Within r2SCAN+U, BaMo2O2(P2O7)2 in P21/c (at 300 K) is found to have a median free path (heat carriers) of 3.9 nm and a median lifetime (heat carriers) of 2.2 ps. Ca₄(CN₂)N₂ in Pnma, orthorhombic (at 300 K) was studied in r²SCAN, where its median free path (heat carriers) equals 7.5 nm and its median lifetime (heat carriers) equals 2.4 ps. Within r2SCAN+U, pyrolusite (MnO₂) (at 300 K) is found to have a median free path (heat carriers) of 72 nm. MnP₂O₆ in C2/c, monoclinic (at 300 K) was studied in r2SCAN+U, where its median free path (heat carriers) equals 2.8 nm and its median lifetime (heat carriers) equals 1.8 ps. Within r²SCAN, NaZnPO₄ in P2₁/c, monoclinic (at 300 K) is found to have a median free path (heat carriers) of 27 nm and a median lifetime (heat carriers) of 9.7 ps. Within r2SCAN+U, CuCrF₆ in R3̄, rhombohedral (at 600 K) is found to have a median free path (heat carriers) of 12 nm, a median speed (heat carriers) of 3.6 km/s and a median lifetime (heat carriers) of 3.1 ps. Cu₂PO₄ in P1̄, triclinic (at 300 K) was studied in r²SCAN, where its median free path (heat carriers) equals 2.7 nm and its median lifetime (heat carriers) equals 1.9 ps. MgMnP₄O₁₂ in C2/c, monoclinic (at 300 K) was studied in r2SCAN+U, where its median free path (heat carriers) equals 8.6 nm and its median lifetime (heat carriers) equals 3.1 ps. Within r²SCAN, Li₃RhH₄ in Cmcm, orthorhombic (at 300 K) is found to have a median free path (heat carriers) of 13 nm. Within r2SCAN+U, Ca₃Mo₂Si₃O₁₂ in Ia3̄d, cubic (at 600 K) is found to have a median free path (heat carriers) of 21 nm, a median speed (heat carriers) of 3.9 km/s and a median lifetime (heat carriers) of 4.0 ps. Within r2SCAN+U, LaCu₃Fe₄O₁₂ in Im3̄, cubic (at 300 K) is found to have a median free path (heat carriers) of 99 nm and a median lifetime (heat carriers) of 27 ps. holmium gallium garnet (Ho₃Ga₅O₁₂) (at 600 K) was studied in r²SCAN, where its median free path (heat carriers) equals 71 nm, its median speed (heat carriers) equals 3.3 km/s and its median lifetime (heat carriers) equals 15 ps. Within r²SCAN, Ca(HF₂)₂ in Fddd, orthorhombic (at 300 K) is found to have a median free path (heat carriers) of 4.9 nm and a median lifetime (heat carriers) of 1.9 ps. Pd(NO3)2 in P21/c (at 300 K) was studied in r2SCAN+rVV10, where its median free path (heat carriers) equals 15 nm and its median lifetime (heat carriers) equals 6.0 ps. CuC₄N₂H₄Cl₂ in C2/m, monoclinic (at 300 K) was studied in r2SCAN+rVV10, where its median free path (heat carriers) equals 9.2 nm. quadruple perovskite CaCu₃Mn₄O₁₂ in Im3̄, cubic (at 300 K) was studied in r2SCAN+U, where its median free path (heat carriers) equals 79 nm, its median speed (heat carriers) equals 4.4 km/s and its median lifetime (heat carriers) equals 17 ps. La2CrO6 in C2/c (at 300 K) was studied in r²SCAN, where its median free path (heat carriers) equals 9.0 nm. Within r2SCAN+U, CaNiP₄O₁₂ in C2/c, monoclinic (at 300 K) is found to have a median free path (heat carriers) of 19 nm and a median lifetime (heat carriers) of 6.8 ps. YCu3(OH)6Cl3 in P-3m1 (at 300 K) was studied in r²SCAN, where its median free path (heat carriers) equals 9.7 nm and its median lifetime (heat carriers) equals 3.2 ps. Within r²SCAN, InN (at 600 K) is found to have a median free path (heat carriers) of 100 nm, a median speed (heat carriers) of 2.7 km/s and a median lifetime (heat carriers) of 28 ps.